Computed values

| compound | symmetry | theory | averaged LO-phonon energy E_LO [meV] |
|---|---|---|---|
| ordered Cd0.5Zn0.5Te | #115 | r²SCAN+rVV10 and r²SCAN | 23 |